Relaxed structures from a DFT study of the Zn vacancy at the threading mixed (a+c) dislocation in ZnO (P63mc)

They can include metastable forms and reference structures, such as a clean host or a free molecule. Learned potentials proposed many of the starting structures, and made any amorphous part.

The defect in the dipole's cell (O336Zn335), relaxed in r2SCAN:
671
Lattice="19.4025 -19.5811 2.2742 19.1206 19.5811 -3.3933 0 0 10.4225" pbc="T T T"
O 17.106 12.099 -2.013
O 23.563 12.12 -1.976
O 15.604 14.982 -1.973
O 21.915 9.296 -1.943
O 20.353 12.102 -1.924
O 18.892 14.915 -1.833
O 22.134 14.927 -1.818
Zn 28.464 7.415 -1.74
Zn 13.82 10.276 -1.66
Zn 26.768 10.222 -1.591
O 17.65 17.724 -1.639
O 20.862 17.718 -1.621
Zn 15.42 7.347 -1.508
Zn 15.464 13.068 -1.47
Zn 25.212 7.473 -1.383
Zn 17.03 10.206 -1.423
Zn 23.539 10.253 -1.37
Zn 25.196 13.049 -1.393
Zn 27.003 4.736 -1.318
Zn 18.712 7.414 -1.3
Zn 21.983 7.452 -1.26
Zn 20.293 10.226 -1.32
Zn 18.717 13.017 -1.304
Zn 21.967 13.039 -1.278
Zn 17.244 15.827 -1.206
Zn 20.548 4.665 -1.087
Zn 23.801 4.681 -1.115
Zn 20.511 15.827 -1.137
Zn 35.694 0.927 -1.04
Zn 32.485 1.288 -0.973
Zn 28.929 2.086 -0.994
Zn 25.767 1.935 -0.862
O 32.71 4.858 -0.896
Zn 19.259 18.625 -0.92
Zn 19.368 1.907 -0.806
Zn 22.57 1.91 -0.806
Zn 21.336 -0.885 -0.471
Zn 24.525 -0.873 -0.491
Zn 27.689 -0.796 -0.526
O 8.445 1.942 -0.517
O 11.652 1.885 -0.528
Zn 34.34 3.835 -0.55
O 7.199 4.703 -0.293
Zn 26.632 -3.654 -0.158
Zn 13.012 0.561 -0.209
O 31.722 -4.433 -0.134
O 10.542 4.62 -0.123
O 9.017 7.468 -0.083
Zn 3.624 0.924 0.012
Zn 6.833 0.939 0.007
Zn 10.022 0.883 0.001
Zn 29.996 -3.421 0.124
O 10.691 10.3 0.065
Zn 28.413 -6.385 0.163
Zn 17.04 -3.742 0.152
Zn 5.554 3.738 0.232
O 12.304 7.374 0.173
O 28.294 7.511 0.227
Zn 8.818 3.718 0.304
O 29.969 4.722 0.256
O 13.875 10.281 0.337
O 13.958 4.399 0.36
Zn 7.345 6.539 0.43
O 26.677 10.289 0.376
Zn 31.626 -6.34 0.472
Zn 12.121 3.574 0.519
O 15.48 7.349 0.492
O 15.513 13.097 0.521
O 12.34 -4.734 0.64
O 33.857 -1.747 0.631
Zn 10.587 6.465 0.605
O 25.158 7.475 0.586
O 17.066 10.22 0.566
O 23.501 10.278 0.605
O 25.13 13.113 0.581
Zn 15.585 -6.583 0.68
O 26.894 4.697 0.651
Zn 29.976 6.604 0.659
O 18.736 7.398 0.687
O 21.975 7.44 0.718
O 20.294 10.238 0.661
O 18.728 13.051 0.68
O 21.941 13.079 0.7
O 10.743 -7.502 0.809
Zn 33.329 -3.646 0.85
O 17.264 4.545 0.787
Zn 12.232 9.269 0.799
Zn 28.348 9.361 0.831
O 17.265 15.879 0.786
O 20.493 15.881 0.847
O 30.77 -1.48 0.883
O 35.715 0.999 0.946
O 20.558 4.618 0.9
O 23.783 4.637 0.862
Zn 13.827 6.322 0.943
Zn 14.048 -3.948 1.042
O 32.467 1.211 1.019
O 29.005 1.912 0.97
Zn 13.813 12.172 0.964
O 25.826 1.848 1.121
Zn 26.818 6.586 1.141
Zn 15.41 9.253 1.077
O 19.221 18.684 1.06
O 7.603 -7.491 1.206
Zn 12.422 -6.599 1.224
O 9.297 -4.692 1.22
O 16.175 1.721 1.194
O 19.391 1.831 1.18
O 22.606 1.845 1.177
Zn 28.521 3.805 1.214
Zn 25.142 9.347 1.156
Zn 17.076 12.095 1.206
Zn 15.567 14.939 1.23
Zn 17.089 6.469 1.263
Zn 23.609 6.534 1.349
Zn 18.669 9.293 1.258
Zn 21.923 9.322 1.289
Zn 20.341 12.102 1.305
Zn 23.571 12.128 1.26
Zn 10.833 -9.357 1.417
Zn 35.482 -0.923 1.364
Zn 15.59 3.628 1.365
O 34.399 3.874 1.407
Zn 20.367 6.522 1.391
Zn 18.869 14.888 1.389
Zn 22.116 14.908 1.413
O 6.201 -4.643 1.479
O 11.332 -1.949 1.524
O 21.362 -0.96 1.513
O 24.574 -0.953 1.49
O 27.775 -0.94 1.457
Zn 32.413 -0.726 1.521
Zn 25.412 3.745 1.53
O 14.935 -1.36 1.565
O 18.138 -1.016 1.569
Zn 18.919 3.729 1.568
Zn 22.191 3.739 1.603
Zn 17.615 17.666 1.584
Zn 20.832 17.681 1.607
Zn 9.256 -6.58 1.715
O 4.956 -1.834 1.748
O 8.162 -1.823 1.661
O 12.967 0.587 1.746
Zn 34.159 1.946 1.699
Zn 10.946 -3.838 1.77
O 26.629 -3.752 1.84
O 23.364 -3.749 1.797
Zn 27.495 0.995 1.827
Zn 30.802 1.958 1.772
O 23.318 -14.886 1.941
O 20.144 -3.757 1.87
Zn 17.832 0.91 1.938
Zn 21.012 0.949 1.916
Zn 24.235 0.958 1.887
O 20.072 -14.898 2.001
O 21.901 -6.547 2.037
O 25.145 -6.537 2.022
O 3.651 0.964 1.994
O 6.863 0.986 1.987
O 10.041 0.955 1.974
O 21.867 -12.121 2.094
O 25.125 -12.104 2.076
O 23.556 -9.329 2.098
O 26.82 -9.317 2.145
O 16.974 -3.873 2.113
O 29.941 -3.8 2.147
Zn 7.821 -3.714 2.095
Zn 14.853 0.641 2.115
O 31.141 3.857 2.132
O 16.859 -14.851 2.177
O 18.643 -12.105 2.248
O 20.322 -9.349 2.197
O 18.691 -6.59 2.224
O 28.408 -6.525 2.152
Zn 4.626 -3.724 2.23
Zn 22.981 -1.849 2.228
Zn 26.189 -1.845 2.207
Zn 29.388 -1.845 2.201
O 5.583 3.784 2.218
Zn 19.807 -18.681 2.308
Zn 19.78 -1.856 2.284
Zn 13.06 -1.463 2.346
Zn 9.825 -0.972 2.349
O 8.861 3.782 2.296
Zn 32.843 4.675 2.292
Zn 16.596 -1.963 2.379
Zn 6.577 -0.919 2.427
O 7.37 6.578 2.414
Zn 21.711 -15.872 2.517
O 17.096 -9.329 2.464
O 31.692 -6.38 2.475
Zn 21.775 -4.647 2.534
Zn 24.993 -4.629 2.513
Zn 3.35 -0.935 2.465
O 12.203 3.675 2.524
Zn 18.479 -15.888 2.612
O 15.419 -12.07 2.565
O 15.489 -6.531 2.643
O 10.629 6.502 2.595
O 29.823 6.611 2.621
Zn 20.279 -13.083 2.741
Zn 23.505 -13.06 2.663
Zn 25.185 -10.244 2.732
Zn 23.533 -7.447 2.681
Zn 26.766 -7.429 2.73
Zn 18.637 -4.693 2.71
Zn 28.247 -4.618 2.65
Zn 11.727 1.741 2.691
Zn 2.042 1.857 2.705
Zn 5.26 1.885 2.693
Zn 8.478 1.875 2.713
Zn 21.964 -10.273 2.761
Zn 28.431 -10.235 2.84
Zn 20.345 -7.48 2.789
O 12.272 9.276 2.797
O 28.254 9.342 2.803
Zn 17.078 -13.056 2.949
Zn 18.756 -10.272 2.937
O 13.906 -9.28 2.885
Zn 30.03 -7.373 2.925
O 13.846 -3.657 2.89
O 33.403 -3.601 2.861
Zn 7.214 4.674 2.93
O 13.88 6.321 2.947
O 13.86 12.177 2.966
O 12.255 -11.992 3.085
Zn 17.159 -7.473 3.079
Zn 31.603 -4.458 3.055
Zn 10.523 4.579 3.087
O 26.719 6.514 3.116
Zn 8.993 7.466 3.135
O 15.447 9.238 3.073
O 25.089 9.315 3.128
O 12.327 -6.49 3.191
Zn 15.509 -4.645 3.198
O 28.334 3.69 3.176
O 18.683 9.274 3.243
O 17.105 12.099 3.198
O 23.557 12.127 3.234
O 15.604 14.981 3.234
Zn 15.565 -10.258 3.277
O 35.433 -0.867 3.344
Zn 29.953 4.811 3.326
O 17.12 6.43 3.254
O 23.553 6.482 3.325
O 21.906 9.298 3.267
Zn 10.648 10.317 3.276
O 20.35 12.104 3.287
Zn 13.894 -13.041 3.377
O 10.717 -9.256 3.38
O 15.652 3.55 3.373
O 20.356 6.478 3.372
Zn 12.237 7.369 3.381
O 18.89 14.915 3.378
O 22.131 14.93 3.393
Zn 14.004 -7.451 3.548
O 32.351 -0.647 3.472
O 25.311 3.664 3.503
Zn 13.843 4.401 3.54
Zn 28.354 7.529 3.519
O 18.921 3.661 3.559
O 22.144 3.665 3.586
Zn 13.818 10.273 3.555
Zn 26.731 10.264 3.626
O 17.639 17.721 3.57
O 20.858 17.718 3.59
O 9.158 -6.488 3.682
O 10.805 -3.694 3.735
O 30.621 1.402 3.695
O 34.196 2.058 3.675
Zn 15.417 7.346 3.704
Zn 15.465 13.066 3.741
Zn 12.403 -10.187 3.764
Zn 33.788 -1.875 3.827
O 27.381 0.912 3.803
Zn 25.171 7.485 3.819
Zn 17.027 10.206 3.789
Zn 23.523 10.262 3.843
Zn 25.182 13.066 3.82
Zn 12.513 -4.662 3.892
O 17.791 0.838 3.916
O 20.964 0.871 3.896
O 24.159 0.868 3.867
Zn 26.906 4.744 3.947
Zn 18.705 7.415 3.912
Zn 20.286 10.228 3.892
Zn 18.715 13.018 3.908
Zn 21.961 13.043 3.934
Zn 17.222 4.603 3.996
Zn 21.966 7.457 3.953
Zn 17.244 15.823 4.011
Zn 10.837 -7.433 4.057
O 7.73 -3.627 4.067
O 14.774 0.587 4.076
Zn 20.532 4.665 4.127
Zn 23.753 4.686 4.103
Zn 20.509 15.828 4.075
O 4.573 -3.659 4.208
O 22.927 -1.92 4.208
O 26.122 -1.926 4.189
O 29.304 -1.867 4.164
Zn 35.72 0.903 4.177
Zn 32.556 1.222 4.196
Zn 28.894 2.128 4.241
O 19.827 -18.632 4.292
O 19.727 -1.929 4.263
O 12.969 -1.321 4.311
O 9.733 -0.877 4.336
Zn 25.767 1.92 4.333
O 32.833 4.76 4.34
Zn 19.251 18.623 4.29
Zn 7.639 -7.462 4.445
O 16.596 -2.09 4.357
O 3.3 -0.873 4.445
O 6.507 -0.843 4.408
Zn 30.613 -0.482 4.411
Zn 16.158 1.858 4.403
Zn 19.367 1.905 4.404
Zn 22.572 1.903 4.402
O 21.732 -15.827 4.498
Zn 9.327 -4.708 4.468
O 21.719 -4.689 4.51
O 24.968 -4.666 4.5
O 18.501 -15.828 4.589
O 23.516 -13.021 4.642
Zn 34.518 3.767 4.596
O 20.274 -13.041 4.716
O 21.948 -10.251 4.735
O 25.197 -10.219 4.715
O 23.517 -7.452 4.659
O 26.791 -7.416 4.72
Zn 6.194 -4.656 4.716
O 18.544 -4.749 4.678
O 28.275 -4.605 4.653
Zn 21.336 -0.888 4.74
Zn 24.531 -0.888 4.716
Zn 27.676 -0.834 4.669
O 2.008 1.91 4.684
O 5.224 1.94 4.673
O 8.445 1.943 4.694
O 11.651 1.887 4.684
O 28.461 -10.216 4.831
O 20.292 -7.486 4.76
Zn 11.251 -2.065 4.764
Zn 14.901 -1.288 4.795
Zn 18.118 -0.907 4.792
O 17.06 -13.005 4.918
O 18.716 -10.253 4.907
O 30.075 -7.366 4.931
Zn 8.122 -1.868 4.891
O 7.205 4.707 4.918
Zn 18.236 -17.732 5.038
O 17.075 -7.497 5.047
Zn 23.341 -3.687 5.027
Zn 4.923 -1.867 4.976
Zn 13.01 0.561 5
O 31.704 -4.432 5.084
Zn 20.146 -3.678 5.103
Zn 26.579 -3.667 5.077
O 10.544 4.624 5.088
O 9.02 7.477 5.129
Zn 20.136 -14.936 5.231
Zn 23.356 -14.916 5.171
O 15.5 -10.248 5.243
Zn 25.133 -6.487 5.249
O 15.352 -4.754 5.152
Zn 29.883 -3.583 5.212
Zn 3.63 0.92 5.223
Zn 6.835 0.938 5.218
Zn 10.022 0.883 5.212
Zn 21.906 -12.127 5.33
Zn 25.134 -12.103 5.307
Zn 23.568 -9.303 5.332
Zn 21.913 -6.497 5.272
O 29.878 4.806 5.265
O 10.692 10.318 5.274
Zn 16.962 -14.905 5.389
O 13.845 -12.987 5.352
Zn 20.365 -9.328 5.437
Zn 26.808 -9.284 5.377
Zn 28.378 -6.44 5.398
Zn 17.039 -3.738 5.363
Zn 5.563 3.738 5.443
O 12.303 7.382 5.385
Zn 18.716 -12.127 5.486
O 13.898 -7.492 5.513
Zn 18.736 -6.536 5.468
Zn 8.82 3.719 5.516
Zn 31.592 3.996 5.548
O 28.305 7.532 5.482
O 13.958 4.402 5.571
Zn 7.35 6.543 5.642
O 13.87 10.298 5.55
O 26.678 10.295 5.596
O 12.312 -10.219 5.729
Zn 17.176 -9.342 5.704
Zn 31.622 -6.351 5.683
Zn 12.122 3.576 5.731
O 15.478 7.355 5.704
O 15.509 13.105 5.731
Zn 15.542 -12.127 5.792
O 33.818 -1.751 5.823
Zn 10.588 6.469 5.817
O 25.149 7.48 5.789
O 17.063 10.225 5.778
O 23.499 10.281 5.817
O 25.129 13.115 5.795
Zn 15.586 -6.569 5.89
O 12.347 -4.715 5.854
O 26.938 4.698 5.91
Zn 29.985 6.637 5.924
O 18.734 7.401 5.899
O 21.973 7.442 5.931
O 20.292 10.24 5.873
O 18.726 13.053 5.892
O 21.939 13.081 5.912
O 10.739 -7.47 6.022
O 17.262 4.548 5.999
Zn 12.229 9.278 6.012
O 17.265 15.885 6.001
Zn 14.011 -9.337 6.136
Zn 33.335 -3.666 6.065
O 20.556 4.621 6.113
O 23.78 4.648 6.078
Zn 28.353 9.391 6.068
O 20.493 15.883 6.059
O 35.732 0.994 6.16
O 32.585 1.275 6.153
O 28.968 2.026 6.201
Zn 13.826 6.326 6.154
Zn 13.802 12.194 6.174
Zn 12.403 -12.066 6.332
Zn 14.052 -3.919 6.259
O 25.795 1.861 6.313
Zn 15.404 9.261 6.287
O 19.229 18.69 6.269
O 7.59 -7.46 6.413
Zn 12.425 -6.582 6.433
O 9.295 -4.677 6.432
O 30.596 -0.55 6.356
O 16.173 1.72 6.405
O 19.387 1.832 6.391
O 22.597 1.849 6.386
Zn 26.805 6.599 6.35
Zn 25.139 9.349 6.37
Zn 17.071 12.1 6.418
Zn 15.565 14.946 6.449
Zn 17.086 6.472 6.475
Zn 18.665 9.295 6.471
Zn 21.921 9.325 6.503
Zn 20.338 12.104 6.518
Zn 23.569 12.131 6.474
Zn 10.811 -9.324 6.622
O 27.689 -0.89 6.629
Zn 35.471 -0.927 6.568
Zn 15.589 3.628 6.577
Zn 28.634 3.932 6.559
O 34.501 3.862 6.567
Zn 20.364 6.525 6.604
Zn 23.606 6.543 6.571
Zn 18.868 14.891 6.602
Zn 22.115 14.91 6.625
O 6.196 -4.631 6.689
O 11.329 -1.941 6.735
O 21.356 -0.959 6.724
O 24.56 -0.949 6.698
Zn 32.487 -0.671 6.727
Zn 25.416 3.754 6.725
O 14.929 -1.371 6.774
O 18.133 -1.018 6.781
Zn 18.917 3.729 6.781
Zn 22.19 3.742 6.816
Zn 17.624 17.675 6.798
Zn 20.835 17.685 6.818
Zn 9.247 -6.563 6.928
O 8.159 -1.816 6.873
O 18.206 -17.673 7.016
Zn 10.946 -3.83 6.981
O 23.372 -3.747 7.012
O 4.952 -1.829 6.958
O 12.968 0.59 6.956
Zn 27.469 1.038 7.008
Zn 30.739 1.546 6.977
Zn 34.198 1.966 6.964
O 20.147 -3.757 7.082
O 26.648 -3.723 7.072
Zn 17.831 0.909 7.15
Zn 21.008 0.95 7.126
Zn 24.225 0.961 7.097
O 20.105 -14.894 7.206
O 23.332 -14.882 7.151
O 21.908 -6.545 7.249
O 25.156 -6.525 7.232
O 29.983 -3.618 7.22
O 3.654 0.964 7.205
O 6.864 0.989 7.198
O 10.041 0.958 7.186
O 21.881 -12.116 7.305
O 25.134 -12.092 7.289
O 23.565 -9.321 7.31
O 16.975 -3.876 7.325
Zn 7.816 -3.706 7.307
Zn 29.37 -1.699 7.291
Zn 14.853 0.638 7.325
O 16.941 -14.833 7.357
O 20.332 -9.344 7.407
O 26.832 -9.287 7.363
O 18.696 -6.589 7.436
O 28.431 -6.443 7.387
Zn 4.62 -3.716 7.442
Zn 22.974 -1.849 7.439
Zn 26.174 -1.824 7.45
O 31.431 3.571 7.372
O 5.588 3.785 7.429
Zn 19.819 -18.69 7.519
O 18.667 -12.1 7.456
Zn 19.776 -1.857 7.496
O 8.863 3.784 7.507
Zn 16.592 -1.967 7.592
Zn 13.053 -1.453 7.559
Zn 9.821 -0.967 7.561
Zn 6.573 -0.914 7.638
O 7.373 6.581 7.626
Zn 21.733 -15.875 7.728
O 17.107 -9.329 7.673
O 31.679 -6.333 7.686
Zn 21.781 -4.645 7.747
Zn 25.011 -4.618 7.728
Zn 3.344 -0.933 7.676
O 12.204 3.677 7.736
Zn 33.09 4.677 7.65
Zn 18.533 -15.895 7.818
O 15.468 -12.072 7.761
O 10.63 6.504 7.806
Zn 23.517 -13.055 7.874
Zn 25.198 -10.229 7.944
Zn 23.545 -7.438 7.892
Zn 26.79 -7.39 7.943
O 15.492 -6.539 7.855
Zn 18.64 -4.693 7.922
Zn 28.328 -4.509 7.88
Zn 11.727 1.743 7.902
Zn 2.046 1.857 7.918
Zn 5.26 1.887 7.904
Zn 8.478 1.878 7.925
O 29.946 6.392 7.885
Zn 20.298 -13.082 7.952
Zn 21.973 -10.268 7.972
Zn 20.351 -7.476 8.001
O 12.273 9.277 8.007
O 28.293 9.269 8.031
Zn 18.767 -10.268 8.147
Zn 28.435 -10.226 8.053
O 13.916 -9.295 8.101
Zn 30.032 -7.357 8.141
O 13.851 -3.662 8.114
O 33.411 -3.582 8.068
Zn 7.217 4.678 8.142
Zn 17.119 -13.058 8.173
O 13.883 6.322 8.158
O 13.863 12.178 8.173
O 12.284 -12.031 8.297
Zn 17.164 -7.474 8.29
Zn 31.598 -4.41 8.265
Zn 10.524 4.581 8.298
O 26.752 6.512 8.314
Zn 8.995 7.472 8.347
O 15.449 9.238 8.283
O 25.104 9.302 8.339
O 12.332 -6.497 8.402
Zn 15.51 -4.655 8.409
Zn 13.963 -13.016 8.545
Zn 15.583 -10.258 8.49
O 35.458 -0.85 8.544
O 28.602 3.797 8.514
O 17.125 6.43 8.465
O 23.579 6.484 8.545
O 18.688 9.273 8.455
Zn 10.651 10.324 8.49
O 10.731 -9.267 8.589
O 15.656 3.55 8.585
O 20.367 6.479 8.585
Zn 12.239 7.371 8.592
O 32.442 -0.613 8.675
O 25.378 3.678 8.701
Zn 14.007 -7.461 8.759
O 18.931 3.664 8.772
O 22.171 3.676 8.799
Zn 13.846 4.402 8.751
Zn 30.497 4.593 8.8
O 9.165 -6.493 8.896
O 10.806 -3.695 8.946
O 30.584 1.241 8.936
O 34.152 2.088 8.944
Zn 12.412 -10.209 8.968
O 27.37 0.95 8.996
Zn 12.512 -4.667 9.101
Zn 33.83 -1.865 9.067
O 17.793 0.838 9.127
O 20.966 0.875 9.107
O 24.163 0.885 9.081
O 29.2 -1.82 9.214
Zn 17.228 4.603 9.207
Zn 10.844 -7.44 9.267
O 7.732 -3.628 9.28
O 14.776 0.584 9.286
O 4.572 -3.657 9.42
O 22.929 -1.915 9.419
O 26.124 -1.897 9.427
O 19.836 -18.637 9.502
O 19.729 -1.928 9.474
O 12.969 -1.32 9.523
O 9.734 -0.878 9.548
O 16.596 -2.093 9.569
O 6.508 -0.843 9.62
Zn 30.681 -0.641 9.564
Zn 16.158 1.857 9.615
O 21.745 -15.828 9.71
Zn 7.639 -7.453 9.663
Zn 9.329 -4.709 9.679
O 21.731 -4.684 9.723
O 24.998 -4.651 9.712
O 3.302 -0.871 9.656
O 18.533 -15.833 9.796
O 20.284 -13.039 9.928
O 23.523 -13.017 9.854
O 21.955 -10.246 9.947
O 25.207 -10.207 9.926
O 23.529 -7.441 9.871
O 26.816 -7.387 9.93
Zn 6.193 -4.653 9.93
O 18.549 -4.748 9.889
O 28.382 -4.527 9.881
O 2.001 1.911 9.896
O 5.221 1.94 9.885
O 28.465 -10.211 10.041
O 20.298 -7.482 9.971
Zn 11.252 -2.066 9.976
Zn 14.9 -1.292 10.01
Zn 18.118 -0.908 10.003
O 17.077 -13.007 10.141
O 18.722 -10.249 10.117
O 30.088 -7.364 10.139
Zn 8.123 -1.868 10.103
Zn 18.248 -17.734 10.248
Zn 23.359 -3.683 10.233
Zn 4.924 -1.864 10.188
O 17.078 -7.501 10.257
Zn 20.153 -3.678 10.313
Zn 20.157 -14.933 10.45
Zn 23.364 -14.912 10.384
O 15.357 -4.766 10.363
O 13.884 -13.014 10.504
Zn 21.914 -12.121 10.542
Zn 25.14 -12.092 10.516
O 15.508 -10.256 10.455
Zn 23.575 -9.295 10.542
Zn 21.92 -6.493 10.483
Zn 25.148 -6.475 10.462
Zn 17.022 -14.904 10.633
Zn 20.37 -9.323 10.648
Zn 26.82 -9.26 10.581
Zn 18.73 -12.12 10.702
O 13.898 -7.508 10.724
Zn 18.739 -6.536 10.679
O 12.321 -10.27 10.933
Zn 17.18 -9.344 10.919
Zn 15.552 -12.129 11.021
Zn 14.006 -9.356 11.343
Zn 12.45 -12.123 11.546
O 18.192 -17.667 12.225
